Computed values

With PBEsol, we obtain for the band of the symmetric C-H stretch of CH2 bonded to C and N (mixed with the symmetric C-H stretch of CH3 bonded to C; 2 modes per cell) at the reacting site after the step O-SiMe3* + SiH2(NEt2)2 → O-SiH2(NEt2)* + SiMe3(NEt2) (earlier: SiMe3(NMe2) binds at O-H and loses NMe2 as HNMe2) on (101) surface of α-cristobalite SiO₂ with 4.9 Q³ silanols/nm² (supercell cross-section 1.6 nm²) (remark: not checked against measurements; the product may have lower forms) a per-cell infrared absorption intensity for light polarized normal to the surface of 13 km/mol.